With PBEsol ΔSCF on r2SCAN+rVV10 geometries, we obtain for a surface W atom (bonded to 10 W, and to B of the adsorbate; level with the adsorbate-free surface's top heavy atom) beside the adsorbed product of the step BH3 → BH2* + H* on bare W(110) (coverage 0.88 per nm²) (remark: its lab check passed, but had no case like this; the product may have lower forms) a W 4f7/2 binding energy (referenced to the Fermi level, calibrated to one measured line) of 31.23 eV and a W 4f7/2 binding energy shift relative to the substrate peak of -0.16 eV.